Si–O bond cleavage in Si(OH)3-OSiF3 (a cluster model of SiO2) by OH⁻ in aqueous solution, associative attack at 1 molar etchant, with 3 more water molecules included explicitly by PBE0-D3(BJ)/SMD//B3LYP-D4 (remark: this method missed its lab check) => G(reactant complex) − G(separated reactants) at 25 °C -28.0 kJ mol⁻¹, G_rel of the 1st TS (Si–O formation with 2-fold H transfer, 25 °C, separated reactants as reference) 28.3 kJ mol⁻¹, G(adduct intermediate) − G(separated reactants) at 25 °C -14.2 kJ mol⁻¹, Gibbs energy of the Si–O cleavage transition state (TS2) at 25 °C measured from the reactants at infinite separation -3.2 kJ mol⁻¹, free energy of the product complex with respect to the isolated reactants at 25 °C -46.4 kJ mol⁻¹
H3PO4 attack on GeH2(GeH3)–OH (molecular model of germanium) in water with cleavage of the Ge–O bond, associative attack at 1 molar etchant, with 3 more water molecules included explicitly by ωB97M-V/C-PCM//B3LYP-D4 (remark: this method missed its lab check) => G(reactant complex) − G(separated reactants) at 25 °C 20.5 kJ mol⁻¹, Gibbs free energy difference ΔG at 25 °C of transition state 1 (Ge-O formation accompanied by H transfer) with respect to the sum of the isolated reactants 54.1 kJ mol⁻¹, G(adduct intermediate) − G(separated reactants) at 25 °C 2.5 kJ mol⁻¹, free energy of the product complex with respect to the isolated reactants at 25 °C 3.2 kJ mol⁻¹
H3PO4 attack on a Si(NH2)3-NHSi(CH3)3 cluster representing SiCN with Si–N bond rupture in aqueous medium, associative attack at 1 molar etchant, with 3 more water molecules included explicitly by LC-ωPBE-D3(BJ)/SMD//B3LYP-D4 (remark: this method missed its lab check) => G(reactant complex) − G(separated reactants) at 25 °C -30.0 kJ mol⁻¹, ΔG of TS1 for Si-O bond formation at 25 °C with respect to the separate reactants -7.1 kJ mol⁻¹, Gibbs energy change from the separated reactants to the first intermediate (adduct) at 25 °C -18.7 kJ mol⁻¹, free energy of intermediate 2 (an adduct) with respect to the isolated reactants at 25 °C -57.1 kJ mol⁻¹, Gibbs free energy of the third intermediate (adduct) relative to the separated reactants at 25 °C -72.2 kJ mol⁻¹, G(TS4) − G(separated reactants) for H transfer at 25 °C -64.3 kJ mol⁻¹
aqueous cleavage of the Si-O bond of Si(OH)2-O in the ring Si(OH)2O(SiH2O)3 (a cluster model of SiO2) by water (helped by H3PO4), associative attack at 1 molar etchant, with 3 more water molecules included explicitly by ωB97M-V/SMD//B3LYP-D4 (remark: this method missed its lab check) => G(reactant complex) − G(separated reactants) at 25 °C 23.1 kJ mol⁻¹, Gibbs energy change from the separated reactants to the first intermediate (adduct) at 25 °C 93.9 kJ mol⁻¹, free energy of intermediate 2 (an adduct) with respect to the isolated reactants at 25 °C 93.1 kJ mol⁻¹, relative Gibbs energy of TS3 (Si-O scission, 25 °C, separated reactants = 0) 93.7 kJ mol⁻¹, free energy of the product complex with respect to the isolated reactants at 25 °C 24.5 kJ mol⁻¹
aqueous cleavage of the Si-N bond of Si(OPO(OH)2)(OH)2-NHSiH3 (a cluster model of nitride in phosphoric acid) by OH⁻, associative attack at 1 molar etchant, with 3 more water molecules included explicitly by LC-ωPBE-D3(BJ)/SMD//B3LYP-D4 (remark: this method missed its lab check) => G(reactant complex) − G(separated reactants) at 25 °C -86.8 kJ mol⁻¹, Gibbs free energy difference ΔG at 25 °C of transition state 1 (Si-O formation accompanied by H transfer) with respect to the sum of the isolated reactants -32.7 kJ mol⁻¹, G(adduct intermediate) − G(separated reactants) at 25 °C -89.3 kJ mol⁻¹, Gibbs energy of the Si–N cleavage transition state (TS2) at 25 °C measured from the reactants at infinite separation -68.2 kJ mol⁻¹, free energy of the product complex with respect to the isolated reactants at 25 °C -111.3 kJ mol⁻¹
Ga–N bond cleavage in Ga(OH)2(H2O)-NHGa(OH)2(H2O) (a cluster model of GaN) by H2PO4⁻ in aqueous solution, 3 additional explicit waters, etchant concentration 1 mol/L, via initial coordination of the entering group to the metal by ωB97M-V/C-PCM//B3LYP-D4 (remark: this method missed its lab check; includes the metal's uptake of water; the metal may hold too few waters; forms with a further bridge, which can be much lower, were left out) => G(reactant complex) − G(separated reactants) at 25 °C -20.0 kJ mol⁻¹, ΔG of TS1 for Ga-O bond formation at 25 °C with respect to the separate reactants 5.5 kJ mol⁻¹, G_rel of the intermediate after coordination of a new non-water ligand to the metal and before bond cleavage (25 °C, reference: separated reactants) -39.8 kJ mol⁻¹, Gibbs energy of the Ga–N cleavage transition state (TS2) at 25 °C measured from the reactants at infinite separation 2.7 kJ mol⁻¹, free energy of the product complex with respect to the isolated reactants at 25 °C -42.4 kJ mol⁻¹
the aqueous cleavage of the Si-N bond of Si(NH2)F2-N(SiH3)2 (a cluster model of silicon nitride) by F⁻, 3 further explicit waters, etchant at 1 mol/L, associative path by r2SCAN-D4/SMD//B3LYP-D4 (remark: this method missed its lab check) => G(reactant complex) − G(separated reactants) at 25 °C 23.4 kJ mol⁻¹, ΔG of TS1 for Si-F bond formation at 25 °C with respect to the separate reactants 39.4 kJ mol⁻¹, Gibbs energy change from the separated reactants to the first intermediate (adduct) at 25 °C -16.0 kJ mol⁻¹, relative free energy ΔG of transition state 2 (Si–O bond making accompanied by 2 H transfers) at 25 °C with the separated reactants taken as zero 31.6 kJ mol⁻¹, free energy of intermediate 2 (an adduct) with respect to the isolated reactants at 25 °C -44.1 kJ mol⁻¹, Gibbs free energy of the third intermediate (adduct) relative to the separated reactants at 25 °C 13.7 kJ mol⁻¹
the aqueous cleavage of the Si-N bond of Si(OH)3-N(SiH3)2 (a cluster model of silicon nitride) by OH⁻ with N(CH3)4⁺, 3 further explicit waters, etchant at 1 mol/L, its parts already together, associative path by PBE0-D3(BJ)/SMD//B3LYP-D4 (remark: this method missed its lab check) => G(reactant complex) − G(separated reactants) at 25 °C -24.6 kJ mol⁻¹, ΔG of TS1 for Si-O bond formation at 25 °C with respect to the separate reactants 39.2 kJ mol⁻¹, G(adduct intermediate) − G(separated reactants) at 25 °C 7.8 kJ mol⁻¹, ΔG(separated reactants → TS2) for Si–N bond cleavage with transfer of hydrogen at 25 °C 44.0 kJ mol⁻¹, free energy of the product complex with respect to the isolated reactants at 25 °C -47.0 kJ mol⁻¹
aqueous cleavage of the Zn-O bond of Zn(OH)(H2O)2-OZn(OH)(H2O)2 (a cluster model of an oxide of In, Ga, Zn or Sn, such as IGZO or ITO) by H2O2 (keeping its O-O bond), 3 additional explicit waters, etchant concentration 1 mol/L, via initial coordination of the entering group to the metal by PBE0-D3(BJ)/SMD//B3LYP-D4 (remark: this method missed its lab check; includes the metal's uptake of water; the metal may hold too few waters; forms with a further bridge, which can be much lower, were left out) => G(reactant complex) − G(separated reactants) at 25 °C -17.8 kJ mol⁻¹, G_rel of the 1st TS (Zn–O formation with 2-fold H transfer, 25 °C, separated reactants as reference) -0.1 kJ mol⁻¹, G_rel of the intermediate after coordination of a new non-water ligand to the metal and before bond cleavage (25 °C, reference: separated reactants) -7.3 kJ mol⁻¹, Gibbs energy of the Zn–O cleavage transition state (TS2) at 25 °C measured from the reactants at infinite separation 17.9 kJ mol⁻¹, free energy of the product complex with respect to the isolated reactants at 25 °C -1.5 kJ mol⁻¹
splitting of the germanium model compound Ge(GeH3)F2-GeH3 at the Ge-Ge bond by the OH⁻ anion in water, associative attack at 1 molar etchant, with 3 more water molecules included explicitly by r2SCAN-D4/SMD//B3LYP-D4 (remark: this method missed its lab check) => G(reactant complex) − G(separated reactants) at 25 °C 34.0 kJ mol⁻¹, Gibbs energy change from the separated reactants to the first intermediate (adduct) at 25 °C -41.0 kJ mol⁻¹, ΔG(IM2) relative to isolated reactants (bond cleaved, new group on central atom, T = 25 °C) 46.6 kJ mol⁻¹, TS3 free energy referenced to the free reactants (H transfer, 25 °C) 50.5 kJ mol⁻¹, free energy of the product complex with respect to the isolated reactants at 25 °C -52.0 kJ mol⁻¹
splitting of the silicon model compound SiH2(OH)-SiH2OH at the Si-Si bond by the OH⁻ anion in water, associative attack at 1 molar etchant, with 3 more water molecules included explicitly by ωB97M-V/C-PCM//B3LYP-D4 (remark: this method missed its lab check) => G(reactant complex) − G(separated reactants) at 25 °C -23.5 kJ mol⁻¹, Gibbs free energy difference ΔG at 25 °C of transition state 1 (Si-O formation accompanied by H transfer) with respect to the sum of the isolated reactants 13.0 kJ mol⁻¹, Gibbs energy change from the separated reactants to the first intermediate (adduct) at 25 °C 3.4 kJ mol⁻¹, Gibbs free energy of TS2 (Si–Si bond cleavage) relative to the separated reactants at 25 °C 17.0 kJ mol⁻¹, ΔG(IM2) relative to isolated reactants (bond cleaved, new group on central atom, T = 25 °C) -15.2 kJ mol⁻¹, TS3 free energy referenced to the free reactants (H transfer, 25 °C) -8.6 kJ mol⁻¹
H3PO4-aided aqueous reaction of water with the SiO2 model cluster Si(OSiH3)F2-OSiH3 that breaks the Si–O bond, associative attack at 1 molar etchant, with 3 more water molecules included explicitly by PBE0-D3(BJ)/SMD//B3LYP-D4 (remark: this method missed its lab check) => G(reactant complex) − G(separated reactants) at 25 °C 21.4 kJ mol⁻¹, ΔG of TS1 for Si-O bond formation at 25 °C with respect to the separate reactants 50.0 kJ mol⁻¹, Gibbs energy change from the separated reactants to the first intermediate (adduct) at 25 °C 44.5 kJ mol⁻¹, free energy of intermediate 2 (an adduct) with respect to the isolated reactants at 25 °C 44.4 kJ mol⁻¹, Gibbs free energy of the third intermediate (adduct) relative to the separated reactants at 25 °C 53.4 kJ mol⁻¹, free energy of the product complex with respect to the isolated reactants at 25 °C 31.4 kJ mol⁻¹
aqueous cleavage of the Si-O bond of Si(CH3)-O at a corner of the cage Si4O6, whose other corners bear H (a cluster model of a low-k organosilicate) by H3PO4, associative attack at 1 molar etchant, with 3 more water molecules included explicitly by LC-ωPBE-D3(BJ)/SMD//B3LYP-D4 (remark: this method missed its lab check) => G(reactant complex) − G(separated reactants) at 25 °C 28.6 kJ mol⁻¹, G(adduct intermediate) − G(separated reactants) at 25 °C 62.4 kJ mol⁻¹, Gibbs energy change from the separated reactants to transition state 2 (Si–O bond scission accompanied by 2 hydrogen transfers) at 25 °C 65.7 kJ mol⁻¹, free energy of the product complex with respect to the isolated reactants at 25 °C -48.5 kJ mol⁻¹
NH3 attack on a Si(OH)2F-OSiH3 cluster representing SiO2 with Si–O bond rupture in aqueous medium, associative attack at 1 molar etchant, with 3 more water molecules included explicitly by LC-ωPBE-D3(BJ)/SMD//B3LYP-D4 (remark: this method missed its lab check) => G(reactant complex) − G(separated reactants) at 25 °C 12.8 kJ mol⁻¹, ΔG of TS1 for Si-N bond formation at 25 °C with respect to the separate reactants 43.5 kJ mol⁻¹, Gibbs energy change from the separated reactants to the first intermediate (adduct) at 25 °C 15.4 kJ mol⁻¹, Gibbs free energy of TS2 (Si–O bond formation) relative to the separated reactants at 25 °C 60.7 kJ mol⁻¹, free energy of intermediate 2 (an adduct) with respect to the isolated reactants at 25 °C 57.9 kJ mol⁻¹, Gibbs free energy change at 25 °C from the separated reactants to the third transition state (3 H transfers) 88.5 kJ mol⁻¹
HCl attack on a GeF3-OGe(OH)3 cluster representing GeO2 with Ge–O bond rupture in aqueous medium, associative route in 1 M pre-associated etchant with 3 extra explicit solvent waters by r2SCAN-D4/SMD//B3LYP-D4 (remark: this method missed its lab check) => G(reactant complex) − G(separated reactants) at 25 °C 5.0 kJ mol⁻¹, Gibbs energy change from the separated reactants to the first intermediate (adduct) at 25 °C -15.0 kJ mol⁻¹, Gibbs free energy of TS2 (Ge–Cl bond formation) relative to the separated reactants at 25 °C -5.9 kJ mol⁻¹, free energy of intermediate 2 (an adduct) with respect to the isolated reactants at 25 °C -39.1 kJ mol⁻¹, Gibbs free energy of the third intermediate (adduct) relative to the separated reactants at 25 °C -44.3 kJ mol⁻¹, G(TS4) − G(separated reactants) for H transfer at 25 °C -32.9 kJ mol⁻¹
aqueous cleavage of the Si-Si bond of SiH(OSiH3)(SiH3)-SiH3 (a cluster model of silicon's native oxide) by HF, associative attack at 1 molar etchant, with 3 more water molecules included explicitly by DLPNO-CCSD(T)/CBS//B3LYP-D4 plus ωB97M-V/SMD solvation (remark: this method missed its lab check) => G(reactant complex) − G(separated reactants) at 25 °C 33.2 kJ mol⁻¹, G_rel of the 1st TS (Si–F formation with 2-fold H transfer, 25 °C, separated reactants as reference) 70.9 kJ mol⁻¹, G(adduct intermediate) − G(separated reactants) at 25 °C 58.1 kJ mol⁻¹, Gibbs free energy of TS2 (Si–Si cleavage with 2 H transfers) relative to the separated reactants at 25 °C 104.8 kJ mol⁻¹, free energy of the product complex with respect to the isolated reactants at 25 °C -76.2 kJ mol⁻¹